Calculated properties

crystal  case  theory  remark  intrinsic coercive field from the path's steepest slope (forward) [MV/cm]  intrinsic coercive field from the path's steepest slope (backward) [MV/cm]
wurtzite AlN co-doped with Sr (8.33% of cation sites) and Hf (8.33% of cation sites)  stress-free, single Al40Sr4Hf4N48 special quasirandom structure, collective polarization reversal through the hexagonal-BN-like intermediate  r2SCAN  the same calculation in r2SCAN+rVV10 missed its lab check; real films switch at far lower fields  35.2  28.8
wurtzite Al0.75Sc0.25N with O on 6.25% of the anion sites and compensating vacancies on 2.08% of the cation sites  (0001) film at 0% biaxial strain, one quasi-random Al35Sc12N45O3 cell, uniform polarization reversal through the layered hexagonal structure  LDA  the same calculation in r2SCAN+rVV10 missed its lab check; real films switch at far lower fields  24.8  23.6
wurtzite Al0.67Sc0.33N with As on 8.33% of the anion sites  stress-free, one quasi-random Al32Sc16N44As4 cell, uniform polarization reversal through the layered hexagonal structure  r2SCAN+rVV10  this method missed its lab check; real films switch at far lower fields  26.2  27.7
polar orthorhombic (Pca21) ZrO2 with Ge on 3.12% of the cation sites and Ce on 3.12% of the cation sites  stress-free, one quasi-random Zr30GeCeO64 cell, uniform polarization reversal with the polar and spacer layers swapping roles  r2SCAN  the same calculation in r2SCAN+rVV10 missed its lab check; real films switch at far lower fields  7.6  6.3